Calculated properties

formula & symmetry & system & theory & DOS within ~0.4 eV of EF [states/eV per atom] \\
\hline
Ag2MgCa3 & P4/mmm & neutral Vac_Ca center (8-fold site), calculated in a cell of 24 atoms & r²SCAN+SOC & 0.668 \\
BiPt2SbAs2 & P21 & - & MN15-L & 0.183 \\